Simulation summary

PbMg2Se2Te (Immm), +0.75% uniaxial strain along [001] by mTASK -> electron band mass 0.15 m_e
trigonal SnPbMg2Se2Te2 (P3m1), -3% biaxial strain parallel to (0001) by r2SCAN -> electron band mass 0.43 m_e
monoclinic ordered SnSe0.5Te0.5 (Cm) by LDA -> electron band mass 0.18 m_e
SnGe6Se3Te4 (R3m) by rev-vdW-DF2 (remark: doubtful: the gap is so narrow that the bands may be inverted) -> electron band mass 0.36 m_e
monoclinic zirconium molybdate (C2/m), under uniaxial strain of -1.6% in the [001] direction by r2SCAN -> electron band mass 1.00 m_e
rhombohedral Be2Cd3S4Te (R3m) by PBEsol -> electron band mass 0.18 m_e
rhombohedral SrZnGe2O6 (R-3) by PBEsol -> electron band mass 0.36 m_e
trigonal ordered Ga0.75Al0.25Se0.75S0.25 (P3m1) by SCAN+rVV10 -> electron band mass 0.57 m_e